First-principles data

1. Al3Ir [P63/mmc]: PBEsol + non-self-consistent spin-orbit coupling on rescaled r2SCAN geometries (remark: not checked against measurements) area-normalized bulk ballistic conductance G_bal/A along [2-1-10] at 300 K 0.267 ×10¹⁵ S/m²
2. hafnium nitride [Fm-3m, no. 225]: PBEsol + non-self-consistent spin-orbit coupling on rescaled r2SCAN geometries (remark: not checked against measurements) area-normalized bulk ballistic conductance G_bal/A along [1-21] at 300 K 1.15 ×10¹⁵ S/m²
3. Nb3Al [Pm-3n]: PBEsol on rescaled r2SCAN geometries (remark: not checked against measurements) area-normalized bulk ballistic conductance G_bal/A along [001] at 300 K 0.967 ×10¹⁵ S/m²
4. ditantalum nitride [P-3m1, no. 164]: PBEsol + non-self-consistent spin-orbit coupling on rescaled r2SCAN geometries (remark: not checked against measurements) area-normalized bulk ballistic conductance G_bal/A along [1-100] at 300 K 0.659 ×10¹⁵ S/m²
5. Ni2Al3 [P-3m1, no. 164]: PBEsol on rescaled r2SCAN geometries (remark: not checked against measurements) area-normalized bulk ballistic conductance G_bal/A along [10-10] at 300 K 0.605 ×10¹⁵ S/m²
6. nickel [Fm-3m, no. 225]: RPBE on rescaled PBEsol geometries (remark: not checked against measurements) area-normalized bulk ballistic conductance G_bal/A along [100] at 300 K 1.76 ×10¹⁵ S/m²
7. Pd2Al3 [P-3m1, no. 164]: RPBE on rescaled r2SCAN geometries (remark: not checked against measurements) area-normalized bulk ballistic conductance G_bal/A along [1-210] at 300 K 0.546 ×10¹⁵ S/m²
8. palladium monosilicide [Pnma, no. 62]: DFT (r2SCAN) (remark: not checked against measurements) area-normalized bulk ballistic conductance G_bal/A along [010] at 300 K 0.491 ×10¹⁵ S/m²